Computed values

When an O atom (bonded to C, and to Zn of the surface) of intact adsorbed CO2 on bare a-InGaZnO4 (coverage 0.86 per nm²) is calculated with HSE06 ΔSCF on r²SCAN+rVV10 geometries (remark: its lab check passed, but had no case like this; one small patch, and a learned potential made the glass; a bond of the surface opens), the O 1s binding energy (referenced to the vacuum level of the adsorbate-free surface, calibrated to one measured line) is 538.00 eV and the O 1s binding energy shift relative to the substrate peak is 1.95 eV.
We ran r²SCAN+rVV10 on Si5H12 adsorbed on α-cristobalite SiO2(101) with 4.9 × 10¹⁴ single silanols per cm² (coverage 0.61 per nm², intact) (remark: this method missed its lab check) and found that its E_ads (negative for stable adsorption) is -0.56 eV.